Simulation summary

Calculations on Cs2Pb2Cl3Br3 (P-4m2, No. 115) (+2% (001) biaxial strain) with GGA-PBE (remark: doubtful) yield an elastic strain energy of 4.322 meV/atom.
With PET-OMat-S (machine-learned potential), we obtain for In4Ga2P3As3 (Cm, No. 8) (+2% uniaxial deformation along [001], cell otherwise fixed) an elastic strain energy of 2.787 meV/atom and a σ (uniaxial, tension positive) of 1.685 GPa.
With LDA, we obtain for ordered In0.5Ga0.5Se (R3m, No. 160) (-2.4% (0001) biaxial strain) an elastic strain energy of 9.808 meV/atom and an average of the two in-plane principal stresses (tension taken as positive) of -2.648 GPa.
Calculations on ordered Hf0.75Zr0.25O2 (P-42m, No. 111) (ε_[001] = +1%, uniaxial) with PET-MAD-S 1.6 (machine-learned potential) yield an elastic strain energy of 1.084 meV/atom and a σ (uniaxial, tension positive) of 2.988 GPa.
With WC, we obtain for α-quartz SiO2 (P3221) (+2% uniaxial strain along [0001]) an elastic strain energy of 1.245 meV/atom and a σ (uniaxial, tension positive) of 1.783 GPa.
Calculations on cubic BaSnO3 (Pm-3m) (-0.5% uniaxial strain along [001]) with GGA-PBEsol yield an elastic strain energy of 0.329 meV/atom and a σ (uniaxial, tension positive) of -1.256 GPa.
Calculations on SnSi2 (C2/m) (+2% uniaxial strain along [001], other dimensions held) with GFN1-xTB (tight binding) yield an elastic strain energy of 3.397 meV/atom and a σ (uniaxial, tension positive) of 2.116 GPa.
Calculations on Ga2AlAs3 (I-4m2, No. 119) (+3% (001) biaxial strain) with PBEsol+D3(BJ) yield an elastic strain energy of 13.17 meV/atom and an average of the two in-plane principal stresses (tension taken as positive) of 3.053 GPa.
With PET-OMAD-S (machine-learned potential), we obtain for ordered Sn0.5Si0.5O2 (P2_1/c, No. 14) (ε_[100] = +2%, uniaxial) an elastic strain energy of 2.827 meV/atom and a σ (uniaxial, tension positive) of 4.486 GPa.
With Tersoff (force field), we obtain for carborundum (P6_3mc, No. 186) ((0001) biaxial strain, ε_∥ = +1%, ε_⊥ = 0) an elastic strain energy of 3.842 meV/atom and an average of the two in-plane principal stresses (tension taken as positive) of 5.820 GPa.
Calculations on wurtzite aluminium nitride (P6_3mc, No. 186) (-1.6% (10-10) biaxial strain) with CHGNet 0.3.0+D3(BJ) (machine-learned potential) yield an elastic strain energy of 4.232 meV/atom and an average of the two in-plane principal stresses (tension taken as positive) of -4.159 GPa.
With PET-OMat-S+D3(BJ) (machine-learned potential), we obtain for InGaP2 (P3m1) (+0.8% uniaxial strain along [0001]) an elastic strain energy of 0.659 meV/atom and a σ (uniaxial, tension positive) of 1.113 GPa.
With PET-MAD-S 1.6 (machine-learned potential), we obtain for a 2D slab of tantalum(IV) selenide (uniaxial Δa/a_0 = +3%, with a the shortest lattice vector) an elastic strain energy of 6.099 meV/atom and a uniaxial membrane stress (negative in compression) of 1.913 N/m.
Calculations on ScIn2YN4 (P3m1, No. 156) ((11-20) biaxial strain, ε_∥ = +3%, ε_⊥ = 0) with r²SCAN (remark: doubtful) yield an elastic strain energy of 22.37 meV/atom.
With MACE-MPA-0 (machine-learned potential), we obtain for lanthanum gadolinium oxide (P3m1, No. 156) (+2% (0001) biaxial strain) an elastic strain energy of 8.639 meV/atom and an average of the two in-plane principal stresses (tension taken as positive) of 4.324 GPa.
Calculations on GaB4N5 (R3m, No. 160) (+1% (10-10) biaxial strain) with PET-OMat-S (machine-learned potential) yield an elastic strain energy of 3.323 meV/atom and an average of the two in-plane principal stresses (tension taken as positive) of 7.367 GPa.
Calculations on ordered Hf0.5Ti0.5Si (P2_1/m, No. 11) (-1.6% (001) biaxial strain) with CHGNet 0.3.0 (machine-learned potential) yield an elastic strain energy of 3.609 meV/atom and an average of the two in-plane principal stresses (tension taken as positive) of -2.269 GPa.
Calculations on ordered Hf0.6Zr0.4N (R-3m, No. 166) (+3% uniaxial deformation along [010], cell otherwise fixed) with PET-OMat-S (machine-learned potential) yield an elastic strain energy of 12.99 meV/atom and a σ (uniaxial, tension positive) of 11.35 GPa.
Calculations on R8 elemental silicon (R-3, No. 148) (-1% (0001) biaxial strain) with SCC-DFTB (tight binding) yield an elastic strain energy of 2.380 meV/atom and an average of the two in-plane principal stresses (tension taken as positive) of -2.122 GPa.
Calculations on CdZnSSe (P3m1, No. 156) (-1.5% (0001) biaxial strain) with Stillinger-Weber (force field) yield an elastic strain energy of 4.469 meV/atom and an average of the two in-plane principal stresses (tension taken as positive) of -2.041 GPa.
Calculations on niobium monophosphide (I4_1md, No. 109) (-0.5% (001) biaxial strain) with MACE-MPA-0 (machine-learned potential) yield an elastic strain energy of 0.987 meV/atom and an average of the two in-plane principal stresses (tension taken as positive) of -2.054 GPa.
Calculations on ordered Ge0.1Si0.9 (I-4, No. 82) (-0.8% (001) biaxial strain) with GGA-PBEsol yield an elastic strain energy of 1.335 meV/atom and an average of the two in-plane principal stresses (tension taken as positive) of -1.358 GPa.
Calculations on hexagonal close-packed elemental silver (-1% (0001) biaxial strain) with revPBE+D3(BJ) (remark: doubtful) yield an elastic strain energy of 2.531 meV/atom.
Calculations on ordered CoGa0.5Al0.5 (P4/mmm, No. 123) (+1% (110) biaxial strain) with PET-MAD-S 1.6 (machine-learned potential) yield an elastic strain energy of 2.588 meV/atom and an average of the two in-plane principal stresses (tension taken as positive) of 3.595 GPa.
With LDA, we obtain for TiGeC2 (P63mc) (+1.6% biaxial strain in the (0001) plane, other dimensions held) an elastic strain energy of 7.883 meV/atom and an average of the two in-plane principal stresses (tension taken as positive) of 6.617 GPa.
Calculations on ScGa2PO7 (Cm, No. 8) (+1.5% uniaxial deformation along [010], cell otherwise fixed) with PET-OMat-S (machine-learned potential) yield an elastic strain energy of 1.248 meV/atom and a σ (uniaxial, tension positive) of 2.207 GPa.
With GGA-PBE, we obtain for TiWO5 (Pmn2_1, No. 31) (-1% (001) biaxial strain) an elastic strain energy of 1.912 meV/atom and an average of the two in-plane principal stresses (tension taken as positive) of -2.305 GPa.
With RPBE, we obtain for B2 rubidium iodide (+2% (001) biaxial strain) an elastic strain energy of 2.702 meV/atom and an average of the two in-plane principal stresses (tension taken as positive) of 0.415 GPa.
With GGA-PBEsol, we obtain for a 2D slab of antimony(III) sulfide (uniaxial Δa/a_0 = +4.8%, with a the shortest lattice vector) an elastic strain energy of 12.76 meV/atom and a uniaxial membrane stress (negative in compression) of 3.264 N/m.
With PBE+D3(BJ), we obtain for Hg2OI (C2/c, No. 15) (ε_[100] = -0.8%, uniaxial) an elastic strain energy of 0.327 meV/atom and a σ (uniaxial, tension positive) of -0.497 GPa.
With PET-MAD-S 1.6 (machine-learned potential), we obtain for ordered Sc0.5In0.5N (C2/m, No. 12) ((001) biaxial strain, ε_∥ = +2%, ε_⊥ = 0) an elastic strain energy of 13.49 meV/atom and an average of the two in-plane principal stresses (tension taken as positive) of 8.796 GPa.
With rigid-ion Morse (force field), we obtain for Mg5ZnO6 (P2/m, No. 10) (ε_[001] = -1.2%, uniaxial) an elastic strain energy of 1.117 meV/atom and a σ (uniaxial, tension positive) of -3.162 GPa.